With r2SCAN+D3(BJ)+SOC, we obtain for the (11-20) surface of Sc2PAs in R-3m (5.6 Å film) (remark: doubtful: it includes the strain energy of another functional's geometry) a surface energy of 1.90 J/m².
With HSE06, we obtain for a ScZrTi₂P₂(100) slab in I4mm (5.5 Å thick) a work function of 3.55 eV.
Calculations on chalcopyrite CdSiSb₂ with GGA-PBEsol yield an elastic constant C33 of 68.43 GPa, an elastic constant C44 of 32.62 GPa, a Poisson's ratio (Hill average) of 0.296, a longitudinal speed of sound in a polycrystal of 3.951 km/s, a transverse speed of sound in a polycrystal of 2.128 km/s and an elastic Debye temperature of 228.3 K.
Calculations on manganese incorporated on the iron sublattice in FeCo₇ in Fm-3m (substitution level 1/4) with r²SCAN yield a density of states within about 0.4 eV of the Fermi level of 0.658 states/eV per atom, a spin polarisation near the Fermi level of -61.06 % and a largest spin moment on one atom of 3.422 μB.
Calculations on a neutral oxygen monovacancy (site 2 of 3) in LiSc₂RuO₆ in P2₁/c (40-atom supercell) with HSE06 (remark: not the ground state) yield a calculated widest gap near the Fermi level of 1.097 eV, a calculated gap between filled and empty levels of 1.097 eV, a net spin moment of the cell of 10 μB and a largest spin moment on one atom of 1.860 μB.
With PET-MAD-S 1.6 (machine-learned potential), we obtain for SrAu₂SnSe₄ in I222 a volume of 27.9 Å³ per atom.
With r²SCAN, we obtain for a LaBiO₄(001) slab in C2/c (10.3 Å thick) a surface energy of 1.04 J/m².
Calculations on arsenic incorporated on the germanium sublattice (next to 1 Ge, 3 Hf and 5 Mo) in Hf₂Mo₃Ge₄ in P2₁/c (substitution level 1/16) with PET-MAD-S 1.6 (machine-learned potential) yield a substitution energy of -0.07 eV.